r2SCAN run on Gd3S2F4 [I4/mmm, No. 139] finished: magnetic moment = 2.29 μB/atom
PBEsol run on Gd3Co2Zn [P4/mmm, No. 123], in the unit cell of Lu3Co2Zn finished: magnetic moment = 3.45 μB/atom
r²SCAN+SOC run on IrCoGa2 [P4/mmm] finished: magnetic moment = 0.15 μB/atom
LDA+SOC run on BaFePtP2 [F222, No. 22] finished: magnetic moment = 0.00 μB/atom